Calculated properties

* C$_{11}$H$_{12}$Cl$_2$N$_2$OS (No. 2): r2SCAN+rVV10 nearest neighbours (H–N) 1.02 Å, nearest neighbours (C–H) 1.08 Å, nearest neighbours (C–O) 1.23 Å, nearest neighbours (C–N) 1.34 Å, nearest neighbours (C–C) 1.38 Å, nearest neighbours (C–S) 1.67 Å
* Rb3PuO4(OH)2·H2O (P21/c): r2SCAN+U nearest neighbours (O–H) 0.97 Å, nearest neighbours (Pu–O) 1.87 Å, nearest neighbours (Rb–O) 2.84 Å
* YbTiF$_6$ (No. 2): r2SCAN+U nearest neighbours (Ti–F) 1.92 Å, nearest neighbours (Yb–F) 2.18 Å
* Rb2CdNp3O12 (P-1): r2SCAN+U nearest neighbours (Np–O) 1.86 Å, nearest neighbours (Cd–O) 2.22 Å, nearest neighbours (Rb–O) 3.01 Å
* BaP (No. 61): r2SCAN+rVV10 nearest neighbours (P–P) 2.23 Å, nearest neighbours (Ba–P) 3.24 Å
* K2NaLiS2 (Ibam): r2SCAN nearest neighbours (Li–S) 2.58 Å, nearest neighbours (Na–S) 2.74 Å, nearest neighbours (K–S) 3.19 Å
* AgTa$_2$O$_6$ (No. 123): r2SCAN nearest neighbours (Ta–O) 1.91 Å, nearest neighbours (Ag–O) 2.72 Å
* Ca$_2$Pd$_4$Al$_3$ (No. 64): r2SCAN nearest neighbours (Pd–Al) 2.52 Å, nearest neighbours (Ca–Pd) 2.97 Å
* PaSc$_2$Co$_2$ (No. 71): r2SCAN nearest neighbours (Pa–Co) 2.42 Å, nearest neighbours (Sc–Co) 2.74 Å
* In$_2$Zr$_3$OF$_{12}$ (No. 166): r2SCAN nearest neighbours (Zr–F) 2.01 Å, nearest neighbours (Zr–O) 2.07 Å, nearest neighbours (In–F) 2.63 Å
* FeNiIrGa (No. 216): r2SCAN nearest neighbours (Fe–Ir) 2.55 Å, nearest neighbours (Fe–Ni) 2.55 Å, nearest neighbours (Ni–Ga) 2.55 Å
* Ti$_5$S$_2$ (No. 15): r2SCAN nearest neighbours (Ti–S) 2.37 Å
* K5SnSb3 (P21/c): r2SCAN+rVV10 nearest neighbours (Sn–Sb) 2.83 Å, nearest neighbours (K–Sb) 3.46 Å
* LiBaNiF$_6$ (No. 9): r2SCAN+U nearest neighbours (Ni–F) 1.80 Å, nearest neighbours (Li–F) 1.95 Å, nearest neighbours (Ba–F) 2.55 Å
* Ir$_7$Zn$_5$B$_3$ (No. 51): r2SCAN nearest neighbours (Ir–B) 2.12 Å, nearest neighbours (Zn–B) 2.53 Å, nearest neighbours (Ir–Zn) 2.59 Å, nearest neighbours (Zn–Zn) 2.63 Å
* RbClO3 (R3m): r2SCAN nearest neighbours (Cl–O) 1.50 Å, nearest neighbours (Rb–O) 3.06 Å
* Mg$_8$Pt$_2$Si (No. 71): r2SCAN nearest neighbours (Mg–Pt) 2.71 Å, nearest neighbours (Mg–Mg) 2.79 Å, nearest neighbours (Mg–Si) 2.81 Å
* Y$_5$Mg (No. 8): r2SCAN nearest neighbours (Y–Mg) 3.38 Å, nearest neighbours (Y–Y) 3.42 Å
* YIrAl (No. 62): r2SCAN nearest neighbours (Ir–Al) 2.58 Å, nearest neighbours (Y–Ir) 2.88 Å
* Ti$_2$Ni$_9$Cu (No. 123): r2SCAN nearest neighbours (Ni–Cu) 2.48 Å, nearest neighbours (Ni–Ni) 2.48 Å, nearest neighbours (Ti–Ni) 2.49 Å
* Bi$_8$Ti$_4$O$_{21}$ (No. 5): r2SCAN nearest neighbours (Ti–O) 1.76 Å, nearest neighbours (Bi–O) 2.03 Å
* Ba$_3$Sr$_8$Ca (No. 162): r2SCAN nearest neighbours (Sr–Ca) 4.24 Å, nearest neighbours (Sr–Sr) 4.26 Å, nearest neighbours (Ba–Ba) 4.34 Å
* Rb$_2$CrSe$_3$ (No. 63): r2SCAN+rVV10 nearest neighbours (Cr–Se) 2.32 Å, nearest neighbours (Rb–Se) 3.40 Å
* La$_{11}$Ag$_9$Au$_4$ (No. 65): r2SCAN nearest neighbours (La–Au) 3.08 Å, nearest neighbours (Ag–Ag) 3.09 Å, nearest neighbours (Ag–Au) 3.12 Å, nearest neighbours (La–Ag) 3.25 Å
* WPd$_6$Ga (No. 123): r2SCAN nearest neighbours (Pd–Pd) 2.73 Å, nearest neighbours (W–Pd) 2.73 Å, nearest neighbours (Pd–Ga) 2.75 Å
* Pt$_3$I$_8$ (No. 92): r2SCAN+rVV10 nearest neighbours (Pt–I) 2.62 Å
* K2RuCl2F4 (C2/m): r2SCAN nearest neighbours (Ru–F) 1.92 Å, nearest neighbours (Ru–Cl) 2.35 Å, nearest neighbours (K–F) 2.65 Å
* KCuS (No. 62): r2SCAN+rVV10 nearest neighbours (Cu–S) 2.14 Å, nearest neighbours (K–S) 3.12 Å
* TaCoIrCu (No. 216): r2SCAN nearest neighbours (Co–Cu) 2.61 Å, nearest neighbours (Ta–Co) 2.61 Å, nearest neighbours (Ta–Ir) 2.61 Å
* CoPt$_2$ (No. 164): r2SCAN nearest neighbours (Co–Pt) 2.61 Å
* Li$_4$Sr$_3$P$_4$ (No. 71): r2SCAN nearest neighbours (P–P) 2.27 Å, nearest neighbours (Li–P) 2.62 Å, nearest neighbours (Li–Sr) 3.10 Å, nearest neighbours (Sr–P) 3.10 Å
* ScPd$_8$Bi$_2$ (No. 12): r2SCAN nearest neighbours (Pd–Bi) 2.72 Å, nearest neighbours (Pd–Pd) 2.74 Å, nearest neighbours (Sc–Pd) 2.78 Å